{"compound": "O-precovered Ru(0001) (0.25 ML, hcp sites, 2×2)", "system": "surface Ru atom (bonded to 9 Ru, and to O of the adsorbate; 1.2 Å below the adsorbate-free surface's top heavy atom) beside the adsorbed product of the step H2O → OH* + H* (H2O dissociates at a bond to H), 0.99 nm⁻² coverage", "method": "r2SCAN ΔSCF on r2SCAN+rVV10 geometries", "remark": "the product may have lower forms", "BE(Ru 3d5/2) relative to the Fermi edge with single-line experimental calibration [eV]": 279.77, "Ru 3d5/2 chemical shift referenced to the substrate's own Ru 3d5/2 line [eV]": -0.22, "initial-state part of BE(Ru 3d5/2) − BE(substrate Ru 3d5/2) [eV]": -0.16, "final-state term of ΔEB(Ru 3d5/2) relative to the substrate peak [eV]": -0.06}
{"compound": "amorphous In-Ga-Zn-O (In:Ga:Zn = 2:1:1)", "system": "Ga atom (bonded to 4 O; 3.46 Å from the defect) at interstitial H (charge -1; as H on metal; nearest metals Zn at 1.5 Å, Ga at 2.1 Å, In at 2.6 Å, In at 3.2 Å and Ga at 3.5 Å)", "method": "DFT-r2SCAN", "remark": "not checked against measurements; a learned potential made the glass; usually not the lowest form at this charge; without the cell's charged background, about 0.2 eV higher per unit of positive charge; with the core hole its sign may differ", "initial-state gallium 1s core-electron binding energy minus its mean value in the film without defects [eV]": 0.07, "initial-state Ga 1s core-level shift (CLS) from the same atom's binding energy in the pristine structure [eV]": -0.02}
{"compound": "interstitial H in amorphous In-Ga-Zn oxide (In:Ga:Zn = 1:4:1)", "system": "174-atom sample no. 7, Fermi level at the conduction band minimum, against ½H2", "method": "HSE06 (relaxed in HSE06)", "remark": "a learned potential made the glass; not checked against measurements", "site-minimum formation energy, charge +1 [eV]": -0.65, "formation energy of the charge -1 defect at its most stable site, with only hydrides counted in the -1 state [eV]": 0.06}
{"compound": "the gas-phase ion-pair formation e⁻ + RuH2F → RuH2⁺ (rearranged) + F⁻ + e⁻", "method": "ωB97M-V//ωB97X-D3(BJ)", "remark": "not checked against measurements; a species has a lower, rearranged form", "0 K thermochemical threshold energy [eV]": 8.18}
{"compound": "B4 ZnO", "system": "Ru on the Zn site, charge +3, spin 1/2, about Cs symmetry, nucleus: O with 1 Ru at 1.77 Å and 2 Zn at 2.17 Å, 1.77 Å from the atom with the most spin", "method": "r2SCAN on HSE06 geometries", "remark": "in a test radical the isotropic part was over 25% off the all-electron value", "isotropic part of the ¹⁷O hyperfine tensor [MHz]": -20.1, "anisotropic ¹⁷O hyperfine coupling constant b (A∥ = a + 2b) [MHz]": -25.9}
{"compound": "bare NiSi(010) slab (Miller indices referred to the Pnma cell with b shortest)", "system": "in-plane supercell area: 1.13 nm2", "method": "rev-vdW-DF2//r2SCAN+rVV10", "φ [eV]": 4.87}
{"compound": "V_O in a-Ga-Zn-O (Ga:Zn = 1:1)", "system": "realization no. 2 of the 162-atom cell", "method": "HISS + transition-state theory with r2SCAN prefactors", "remark": "a learned potential made the glass; not checked against measurements; corrected for the glass's own relaxation", "effective activation energy of defect diffusion, charge state +2, 100 to 400 °C [eV]": 2.07, "log D0 (base 10, D0 in cm²/s) from the Arrhenius relation D = D0 exp(-Ea/kT), q = +2, 100 to 400 °C": -1.9}
{"compound": "ordinary Si–O bond in the vicinity of the interface of amorphous HfO2 on amorphous SiO2", "system": "1.3 Å into the amorphous SiO2 from interface 1, total charge 0, reaction: Si-O + H2 → Si-H + H-O", "method": "RPBE", "remark": "one path at one site in one model; not checked against measurements", "forward reaction barrier [eV]": 3.86}
{"compound": "sapphire (Al2O3)", "system": "W on the Al site", "method": "DD-RSH-CAM", "ZPL for capture of a valence-band hole (initial charge state 0) [eV]": 5.35, "relaxation energy for hole capture in charge state 0 [eV]": 1.14, "mean phonon energy ħω for hole capture at q = 0 [meV]": 97, "lower bound on the HR factor for hole capture at charge 0": 11.7, "classical barrier ΔEb for non-radiative hole capture in the 0 charge state [eV]": 3.90, "photoluminescence peak energy for radiative recombination of a valence-band hole with the defect in charge state 0 [eV]": 4.21}
{"compound": "cassiterite (SnO2)", "system": "W on the Sn site, BTE-RTA, T = 300 K, q = +2, n_def = 1e20 cm⁻³, carrier-phonon scattering not included", "method": "PBEsol (partly with r2SCAN force constants) + T-matrix and Boltzmann transport", "remark": "the same calculation in r2SCAN missed its lab check on dopants that give free carriers; the defect's scattering is probably a little low; the change in the bonds probably reaches beyond the atoms calculated", "frequency below which phonons carry 50% of the heat [THz]": 2.6, "phonon mean free path at 50% cumulative thermal conductivity [nm]": 54}
{"compound": "amorphous GaZnO_x (Ga/Zn = 5/1)", "system": "Ga atom (bonded to 4 O; to 5 O without the defect; 2.61 Å from the defect) at interstitial H (charge -1; as a hydroxyl; nearest metals Ga at 2.5 Å, Ga at 2.6 Å, Ga at 2.6 Å, Ga at 2.7 Å and Ga at 2.8 Å)", "method": "LAK on r2SCAN geometries", "remark": "such values missed their lab check; a learned potential made the glass; metals trap two of the electrons, and in HSE06 such forms are almost never as stable as charge +1", "C_Q (e²qQ/h) of ⁷¹Ga [MHz]": -20.3}
{"compound": "w-GaN:B with B at 16.7% of cation sites", "system": "(0001) film, εxx = εyy = -1%, single SQS cell (Ga40B8N48)", "method": "DFT-PBEsol", "remark": "the same calculation in r2SCAN+rVV10 missed its lab check", "ε∞ perpendicular to c": 5.70, "ε∞ (E ∥ c)": 6.08}